First-principles data

cubic In2O3 (space group Ia-3) in which As replaces 3.12% of the In atoms (9.5×10²⁰ cm⁻³), neutral impurity under periodic boundary conditions, site surrounded by 6 O, site-symmetry group 1, cell held at the undoped r2SCAN lattice, without spin-orbit coupling by TASK on r2SCAN geometries (remark: not checked against measurements; another form is close in energy, and other methods may prefer it) → calculated mean energy of the second-lowest impurity band in the gap above the valence band edge 1.48 eV, calculated minimum energy of the second-lowest defect band within the gap, measured from the valence-band edge 1.32 eV, calculated upper band edge of the 2nd-lowest gap impurity band above the VB edge 1.52 eV, filling of the second-lowest impurity band in the gap 100 %, share on As of the second-lowest impurity band in the gap 25 %, As neighbor projection of the second-lowest in-gap impurity band 60 %